Simulation summary

When monoclinic Pb4Sn4Se2SbTe5 in Cm (near configuration) is calculated with r2SCAN+rVV10, the calculated energy gap between occupied and unoccupied states is 0.000 eV. We ran DFT-HSE06 on Cd substituting for Al in Ga6AlAs5Sb2 in R3m (1 in 4) and found that its calculated energy gap between occupied and unoccupied states is 0.000 eV. We ran DD-RSH-CAM on the neutral Al vacancy (site 1 of 2) in orthorhombic InAl4N5 in Imm2 (50-atom simulation cell) and found that its calculated energy gap between occupied and unoccupied states is 1.852 eV, its total spin magnetic moment of the cell is 3 μB and its largest atomic spin magnetic moment is 0.598 μB. We ran DFT-HSE06 on Ge substituting for P in LaPS in Pnma (1 in 8) (remark: doubtful: a hybrid seldom loses a moment, so this one has probably kept a false state from its start) and found that its calculated energy gap between occupied and unoccupied states is 0.000 eV, its total spin magnetic moment of the cell is 0.000 μB and its largest atomic spin magnetic moment is 0.000 μB. We ran DFT-PBEsol on substitutional vanadium on the Po site in tetragonal Rb2PoCl6 in I4/m (1 in every 4 substituted) and found that its calculated energy gap between occupied and unoccupied states is 0.000 eV. When P substituting for N in Ga4NAs2Sb in I-4 (1 in 4) is calculated with optB88-vdW, the calculated energy gap between occupied and unoccupied states is 0.000 eV. When Co at a substitutional site in diamond cubic silicon (1 in every 32 substituted) is calculated with B1WC, the calculated energy gap between occupied and unoccupied states is 0.000 eV, the total spin magnetic moment of the cell is 1 μB and the largest atomic spin magnetic moment is 1.139 μB. We ran DFT-HSE06 on substitutional Se on the As site (site 2 of 6) in monoclinic In4Ga3As6Sb in Cm (1 in every 18 substituted) and found that its calculated energy gap between occupied and unoccupied states is 0.000 eV. When substitutional Cr on the Co site in rhombohedral CoOsF6 in R-3 (1 in every 4 substituted) is calculated with r2SCANh, the calculated energy gap between occupied and unoccupied states is 0.000 eV, the total spin magnetic moment of the cell is 19 μB and the largest atomic spin magnetic moment is 2.866 μB. When a neutral Ge-on-Ag antisite in tetragonal AgCuHgGeTe4 in I-4 (32-atom simulation cell) is calculated with DFT-r2SCAN, the calculated energy gap between occupied and unoccupied states is 0.000 eV. We ran HISS on triclinic NbSi15N16O8 in P1 and found that its calculated energy gap between occupied and unoccupied states is 3.028 eV and its largest atomic spin magnetic moment is 0.500 μB. When substitutional S on the N site in rhombohedral P4N3Cl11 in R3 (1 in every 6 substituted) is calculated with SCAN0, the calculated energy gap between occupied and unoccupied states is 2.852 eV, the total spin magnetic moment of the cell is 1 μB and the largest atomic spin magnetic moment is 0.290 μB. We ran rev-vdW-DF2 on substitutional Ge on the As site in orthorhombic InGaAsSb in I2_12_12_1 (12.5% Ge doping) and found that its calculated energy gap between occupied and unoccupied states is 0.000 eV. When substitutional Au on the Ge site in rutile germanium dioxide (1 in every 8 substituted) is calculated with CAM-B3LYP, the calculated energy gap between occupied and unoccupied states is 0.000 eV. We ran DFT-PBEsol on substitutional Ti on the Ta site in cubic Ta3Al2C in P4_132 (1 in every 12 substituted) and found that its calculated energy gap between occupied and unoccupied states is 0.000 eV. When a neutral S-on-Mo antisite (next to 2 S, 2 Se and 2 Te) in triclinic Mo4SSe3Te4 in P1 (24-atom simulation cell) is calculated with r2SCAN+rVV10, the calculated energy gap between occupied and unoccupied states is 0.000 eV.